Simulation summary

amorphous InGaZnO4 (cooled at 270 K/ps), Zn atom (bonded to 4 O; 3.84 Å from the defect) at interstitial H (charge -1; as H on metal; nearest metals Zn at 1.7 Å, In at 2.0 Å, Zn at 2.1 Å, Ga at 2.7 Å and Ga at 3.4 Å); HSE06 on r²SCAN geometries (remark: such values missed their lab check; a learned potential made the glass; usually not the lowest form at this charge); QCC C_Q for Zn-67: 26.7 MHz